DFT results

[r2SCAN] tetragonal Ti2Pt2AlSb (0 0 1) surface (I-42d, no. 122), outermost layer a half layer of Pt, subsurface Ti2AlSb: work function = 4.19 eV
[r2SCAN] rock-salt SnP (1 1 1) surface (Fm-3m, no. 225), outermost layer P, subsurface Sn and, on the other side, outermost layer Sn, subsurface P: mean surface energy = 0.29 J/m², mean tensile surface stress averaged over directions = -0.1 N/m
[HSE06] CdGe(As0.375P0.625)2 (I-42d, no. 122), random substitutional alloy: calculated band gap with spin-orbit coupling = 1.22 eV, calculated gap bowing = 0.20 eV
[r2SCAN] orthorhombic SrCu2O3 (Cmmm, no. 65): nearest neighbours (Cu–O) = 1.89 Å, nearest neighbours (Sr–O) = 2.63 Å
[r²SCAN with HSE06 band edges] monoclinic BiBO3 (P21/c, no. 14), Sn_Bi: zero phonon line (electron capture at charge 0) = 2.54 eV, relaxation energy (electron capture at charge 0) = 1.27 eV, mean phonon energy (electron capture at charge 0) = 61 meV, lower bound on the Huang Rhys factor (electron capture at charge 0) = 20.9, classical barrier to nonradiative capture (electron capture at charge 0) = 0.32 eV, emission peak if radiative (electron capture at charge 0) = 1.28 eV
[r2SCAN] tetragonal Cu3Si (0 0 1) surface (I4/mmm, no. 139), outermost layer 2 Cu, subsurface CuSi: work function = 4.58 eV
[r²SCAN+rVV10 with HSE06 band edges] 1T-ZrS2 (P-3m1, no. 164), Zr_i (remark: further charges may be stable): transition level above valence band (+4/+1) = 1.63 eV, transition level below conduction band (+4/+1) = 0.05 eV
[r²SCAN+rVV10 with HSE06 band edges] trigonal Ge3TeSe2 (P3m1, no. 156), Va_Se, site 1c at 2/3 1/3 0.12 (remark: further charges may be stable): transition level above valence band (+2/0) = 0.34 eV, transition level below conduction band (+2/0) = 0.35 eV